| Formula | Space group | Case | Theory | Result |
|---|---|---|---|---|
| Cs₂I₆Po | Fm3̄m, cubic | +3% (110) biaxial strain | DFT (r2SCAN) | volumetric mass density 4.546 g/cm³; average nearest-neighbor distance ⟨dNN⟩ 3.276 Å; minimum first-shell distance around I 3.016 Å; maximum first-shell bond length around iodine 3.023 Å; (110) out-of-plane strain -1.509 % |
| BrTe | P1̄, triclinic | lattice fixed to that of TeI | DFT (LDA) | effective mass of electrons 0.34 m_0 |
| ordered MgSn₀.₅Si₀.₅N₂ | I4̄2m, tetragonal | pressure: 4.5 GPa | hybrid DFT (HSE06) | volume per atom 11.7 Å³/atom |
| ordered ZnTe₀.₅Se₀.₅ | P4̄m2, tetragonal | - | MVS | effective mass of electrons 0.18 m_0 |
| WC-type TeZr | - | - | optB88-vdW | ΔHf -0.91 eV per atom |
| Nb-Co-Pt compound NbCo₄Pt | F4̄3m, cubic | - | PET-OMat-S (machine-learned potential) | lowest Γ-point phonon frequency excluding acoustic modes (imaginary reported as negative) 99.33 cm^-1 |
| Mg-Cu-In compound Mg₃Cu₂In₂ | R3̄m, rhombohedral | - | hybrid DFT (HSE06) | B0 56 GPa |
| Ba₄HfO₁₂RuSn₂ | R3̄m, rhombohedral | - | HSEsol | calculated bandgap energy 2.20 eV |